* isolated Bi adatom at the B-type step (triangular microfacet) on Cu(111): r2SCAN+rVV10 closest Cu contact distance at the base of the step 2.70 Å, Bader charge at the step's foot 0.11 e, absolute Hirshfeld spin magnetic moment at the base of the step 0.00 μB
* a single W adatom on two layers of pseudomorphic Cu on Ru(0001): r2SCAN+rVV10 (remark: functionals disagree on its spin; the added element's arrangement is assumed) shortest distance to an Cu atom at the transition state of the lowest-barrier hop 2.44 Å, adatom z coordinate at the saddle point of the easiest hop, with the clean surface's topmost atom at z = 0 1.70 Å, Bader partial charge at the lowest-barrier hop's transition state 0.24 e, magnitude of the Hirshfeld atomic spin population N↑ − N↓ of the adatom at the easiest hop's saddle point 3.50 μB